Computed values

Task: estimate the r²SCAN shifted to the HSE06 gap result for Sr4Rh2ZrO9 [P321].
Answer: refractive index at 589 nm (across c) 2.06 and refractive index at 589 nm (along c) 2.29

Q: What does r²SCAN+rVV10 shifted to the HSE06 gap give for Cd3Te2Se [Cc]?
A: The refractive index at 589 nm (at 4° from c) is 2.88, the refractive index at 589 nm (nearly perpendicular to the bc plane) is 2.89 and the refractive index at 589 nm (along b) is 2.90.

Q: What does r²SCAN+rVV10 shifted to the HSE06 gap give for Rb2Tl3GaBr6 [C2/m]?
A: The refractive index at 589 nm (nearly perpendicular to the ab plane) is 2.09, the refractive index at 589 nm (along b) is 2.10 and the refractive index at 589 nm (at 5° from a) is 2.11.

Task: estimate the r²SCAN shifted to the HSE06 gap result for ZnSbF5 [P21/c].
Answer: refractive index at 589 nm (perpendicular to the ab plane) 1.64, refractive index at 589 nm (along b) 1.68 and refractive index at 589 nm (along a) 1.69

Q: What does r²SCAN+U shifted to the HSE06 gap give for SrIn2UBr8 [P-1]?
A: The refractive index at 589 nm (at 36° from a) is 1.92, the refractive index at 589 nm (at 6° from c) is 1.99 and the refractive index at 589 nm (at 45° from b) is 2.14.

Task: estimate the r²SCAN shifted to the HSE06 gap result for Li2PuSe3 [C2/m].
Answer: refractive index at 589 nm (at 12° from a) 2.84, refractive index at 589 nm (at 32° from c) 2.90 and refractive index at 589 nm (along b) 3.09

Q: What does r²SCAN shifted to the HSE06 gap give for LaP2 [Cc]?
A: The refractive index at 589 nm (along b) is 4.42, the refractive index at 589 nm (at 29° from a) is 4.49 and the refractive index at 589 nm (at 16° from c) is 4.74.

Q: What does r²SCAN shifted to the HSE06 gap give for K4Li2TiGe4O13 [P4nc]?
A: The refractive index at 589 nm (across c) is 1.70 and the refractive index at 589 nm (along c) is 1.71.

Task: estimate the r²SCAN+rVV10 shifted to the HSE06 gap result for Sr4BiAsO [I4mm].
Answer: refractive index at 589 nm (across c) 3.36 and refractive index at 589 nm (along c) 3.11

Task: estimate the r²SCAN+rVV10 shifted to the HSE06 gap result for K3AgS2 [R-3c].
Answer: refractive index at 589 nm (across c) 1.87 and refractive index at 589 nm (along c) 2.11

Task: estimate the r²SCAN shifted to the HSE06 gap result for PdTaF6 [I4/mmm].
Answer: refractive index at 589 nm (across c) 1.48 and refractive index at 589 nm (along c) 1.49

Q: What does r²SCAN shifted to the HSE06 gap give for Ca6N2Se3 [R-3c]?
A: The refractive index at 589 nm (across c) is 2.46 and the refractive index at 589 nm (along c) is 2.42.

Task: estimate the r²SCAN+rVV10 shifted to the HSE06 gap result for Li3PaI2Cl6 [C2/m].
Answer: refractive index at 589 nm (at 12° from c) 2.05, refractive index at 589 nm (along b) 2.16 and refractive index at 589 nm (at 11° from a) 2.18

Task: estimate the r²SCAN+rVV10 shifted to the HSE06 gap result for CsIn2Sn2Cl7 [Imm2].
Answer: refractive index at 589 nm (along a) 2.48, refractive index at 589 nm (along b) 2.44 and refractive index at 589 nm (along c) 2.42

Task: estimate the r²SCAN+rVV10 shifted to the HSE06 gap result for InGa2Sb3 [Cc].
Answer: refractive index at 589 nm (at 10° from c) 4.98, refractive index at 589 nm (at 30° from a) 5.06 and refractive index at 589 nm (along b) 5.13

Task: estimate the r²SCAN+rVV10 shifted to the HSE06 gap result for KAgNpBr6 [P-31c].
Answer: refractive index at 589 nm (across c) 1.98 and refractive index at 589 nm (along c) 1.92

Task: estimate the r²SCAN+rVV10 shifted to the HSE06 gap result for LaHCl2 [R3m].
Answer: refractive index at 589 nm (across c) 2.01 and refractive index at 589 nm (along c) 1.87

Task: estimate the r²SCAN+rVV10 shifted to the HSE06 gap result for Tl4ScCl7 [C2/m].
Answer: refractive index at 589 nm (at 25° from c) 2.02, refractive index at 589 nm (along b) 2.05 and refractive index at 589 nm (at 40° from a) 2.12

Task: estimate the r²SCAN shifted to the HSE06 gap result for Ba2FeScAsO3 [P4/nmm].
Answer: refractive index at 589 nm (across c) 3.42 and refractive index at 589 nm (along c) 2.57

Q: What does r²SCAN+rVV10 shifted to the HSE06 gap give for NaNpCl5 [C2/c]?
A: The refractive index at 589 nm (at 6° from c) is 1.71, the refractive index at 589 nm (along b) is 1.78 and the refractive index at 589 nm (nearly perpendicular to the bc plane) is 1.79.

Task: estimate the r²SCAN+rVV10 shifted to the HSE06 gap result for C24H24N10O8Zn [P-1].
Answer: refractive index at 589 nm (at 43° from b) 1.60, refractive index at 589 nm (at 44° from a) 1.86 and refractive index at 589 nm (at 47° from a) 2.37

Q: What does r²SCAN shifted to the HSE06 gap give for Li3As [P6_3/mmc]?
A: The refractive index at 589 nm (across c) is 2.90 and the refractive index at 589 nm (along c) is 2.98.
In the lab, Li3As (P63/mmc) shows a refractive index of 2.28 (at 589 nm, only one index listed).

Q: What does r²SCAN+rVV10 shifted to the HSE06 gap give for Tl8PaSe6 [R-3]?
A: The refractive index at 589 nm (across c) is 3.11 and the refractive index at 589 nm (along c) is 3.09.

Q: What does r²SCAN+rVV10 shifted to the HSE06 gap give for Rb2TbSbTe4 [P2/m]?
A: The refractive index at 589 nm (nearly perpendicular to the ab plane) is 3.15, the refractive index at 589 nm (at 3° from a) is 4.27 and the refractive index at 589 nm (along b) is 4.35.